{"formula": "isolated Cr atom adsorbed at the B-type ledge of Au(111) (triangular microfacet geometry)", "xc": "r2SCAN+rVV10", "distance to the nearest Au atom (at the step's foot) [Å]": 2.62, "Bader charge (at the step's foot) [e]": 0.86, "magnitude of its Hirshfeld spin moment (at the step's foot) [μB]": 4.30}